DFT results

According to HSE06+SOC, electrons in Hg2P2O7·2H2O in P-1 has a highest power factor over relaxation time (300 K) of 2.9 ×10¹⁰ W/(m K² s), a highest power factor over relaxation time (600 K) of 8.1 ×10¹⁰ W/(m K² s) and a highest power factor over relaxation time (900 K) of 14 ×10¹⁰ W/(m K² s).
According to r2SCAN+SOC, holes in BiSbF8 in P2_1/m (remark: The holes are so heavy that they may hop rather than move in bands, which the calculation assumes) has a highest power factor over relaxation time (300 K) of 9.2 ×10¹⁰ W/(m K² s), a highest power factor over relaxation time (600 K) of 16 ×10¹⁰ W/(m K² s) and a highest power factor over relaxation time (900 K) of 19 ×10¹⁰ W/(m K² s).
According to r2SCAN+SOC, electrons in D024 ZrPt3 in P6_3/mmc (remark: The undoped crystal's own electrons and holes change the coefficient by 10 μV/K or more up to 10²¹ per cm³ at 300 K, up to 10²¹ at 600 K and up to 10²¹ at 900 K, and the second set's often at heavier doping and lower temperature too. Those values, of which some even have their sign reversed, hang on the overlap, and on giving electrons and holes the same relaxation time. HSE06 gives these bands no gap) has a highest power factor over relaxation time (300 K) of 0.14 ×10¹⁰ W/(m K² s), a highest power factor over relaxation time (600 K) of 0.27 ×10¹⁰ W/(m K² s) and a highest power factor over relaxation time (900 K) of 0.079 ×10¹⁰ W/(m K² s).
According to HSE06+SOC, holes in ordered PtTe0.5Se1.5 in C2/m has a highest power factor over relaxation time (300 K) of 9.4 ×10¹⁰ W/(m K² s), a highest power factor over relaxation time (600 K) of 19 ×10¹⁰ W/(m K² s) and a highest power factor over relaxation time (900 K) of 24 ×10¹⁰ W/(m K² s).